Computed values

We ran r2SCAN+rVV10 on HfSe3 (001) (P2_1/m) covered by CoPt (100) (P4/mmm) and found that its shortest distance across is 2.46 Å and its interface dipole is -0.25 eV.
We ran r2SCAN+rVV10 on Pm-3m ErMg(100) on P-4m2 Ga2AsP(100) [zincblende (110)] and found that its shortest distance across is 2.59 Å and its interface dipole is -1.56 eV.
We ran r2SCAN+rVV10 on ZnO (10-10) (P6_3mc) covered by Cd (10-10) (P6_3/mmc) and found that its shortest distance across is 2.25 Å and its interface dipole is -0.68 eV.
We ran r2SCAN+rVV10 on KErS2 (10-14) (R-3m) covered by Au (110) (Fm-3m) and found that its shortest distance across is 2.44 Å and its interface dipole is 1.80 eV.
When Pm-3m SrHg(110) on P21/m TiS3(001) is calculated with r2SCAN+rVV10, the shortest distance across is 2.80 Å and the interface dipole is -2.19 eV.
We ran r2SCAN+rVV10 on InGaP2 (112) (P-4m2) [zincblende (110)] covered by NbC (100) (Fm-3m) and found that its shortest distance across is 2.65 Å and its interface dipole is -0.96 eV.
We ran r2SCAN+rVV10 on Y2SiO5 (20-1) (C2/c) covered by TaB2 (10-11) (P6/mmm) and found that its shortest distance across is 1.50 Å and its interface dipole is 1.22 eV.
We ran r2SCAN+rVV10 on ZrTe (10-10) (P-6m2) covered by Co (100) (Fm-3m) and found that its shortest distance across is 2.55 Å and its contact potential is -0.07 eV.
When Fm-3m Au(111) on C2/c GdNbO4(010) is calculated with r2SCAN+rVV10, the shortest distance across is 2.50 Å and the interface dipole is 0.55 eV.
We ran r2SCAN+rVV10 on Cu2MgSiSe4 (110) (Pmn2_1) covered by V3B2 (100) (P4/mbm) and found that its shortest distance across is 2.09 Å and its interface dipole is -0.44 eV.
When I4/mmm In(101) on Pmmm KAuO2(011) is calculated with r2SCAN+rVV10, the shortest distance across is 2.29 Å and the interface dipole is 0.28 eV.
We ran r2SCAN+rVV10 on LiCoO2 (10-14) (R-3m) covered by YAg (100) (Pm-3m) and found that its shortest distance across is 2.17 Å and its interface dipole is 0.05 eV.
When Ca3VN3 (100) (Cmcm) covered by Th (100) (Fm-3m) is calculated with r2SCAN+rVV10, the shortest distance across is 2.29 Å and the interface dipole is 1.85 eV.
When Dy2O3 (110) (Ia-3) covered by Hf2S (0001) (P6_3/mmc) is calculated with r2SCAN+rVV10, the shortest distance across is 2.03 Å and the interface dipole is 3.12 eV.
We ran r2SCAN+rVV10 on PbTiO3 (100) (P4mm) covered by LaZn (110) (Pm-3m) and found that its shortest distance across is 2.42 Å and its interface dipole is -0.39 eV.
We ran r2SCAN+rVV10 on GaN (10-10) (P6_3mc) covered by YGe (001) (Cmcm) and found that its shortest distance across is 2.26 Å and its interface dipole is -1.13 eV.
We ran r2SCAN+rVV10 on SiO2 (001) (I-42d) covered by SiC2N4 (100) (Pn-3m) and found that its shortest distance across is 1.62 Å and its interface dipole is -1.99 eV.
We ran r2SCAN+rVV10 on GeO2 (10-11) (P3_121) covered by SrMg (110) (Pm-3m) and found that its shortest distance across is 2.00 Å.
When Pm-3n Nb3Te(111) on R-3m KLaS2(0001) is calculated with r2SCAN+rVV10, the shortest distance across is 2.62 Å and the interface dipole is 4.04 eV.
When SiO2 (01-11) (P3_221) covered by NiAl (110) (Pm-3m) is calculated with r2SCAN+rVV10, the shortest distance across is 1.80 Å and the interface dipole is 0.18 eV.
We ran r2SCAN+rVV10 on CuInSe2 (103) (I-42d) covered by Ta2C (01-11) (P-3m1) and found that its shortest distance across is 2.00 Å and its interface dipole is -0.31 eV.
We ran r2SCAN+rVV10 on LaAsTe (001) (Pnma) covered by YAg (100) (Pm-3m) and found that its shortest distance across is 2.79 Å.
When AgYTe2 (001) (P-42_1m) covered by Co2Si (100) (Pnma) is calculated with r2SCAN+rVV10, the shortest distance across is 2.49 Å and the interface dipole is -0.25 eV.
When Pb2ZrTiO6 (110) (I4mm) [perovskite (100)] covered by NbGa3 (001) (I4/mmm) is calculated with r2SCAN+rVV10, the shortest distance across is 2.10 Å and the interface dipole is 0.83 eV.